1. O vacancy with added NH near the interface of amorphous Al2O3 on ZnO(11-20), 0.5 Å into the a-Al₂O₃ from interface 1: TASK (remark: one site in one model; the glass itself may hold the carrier; its depth differs with its charge; the same calculation in HSE06 missed its lab check) E(+2/0) − E_V, with E_V of ZnO 0.20 eV